Computed values

| crystal | symmetry | case | method | 50% quantile of the κL-weighted phonon frequency distribution [cm-1] | 90% quantile of the κL-weighted phonon frequency distribution [cm-1] |
|---|---|---|---|---|---|
| Ba₂HOAt | No. 12 | T = 600 K | r2SCAN+rVV10 | 39 | 332 |
| Mg₂Mo₃O₈ | No. 186 | T = 300 K | r2SCAN+U | 84 | 156 |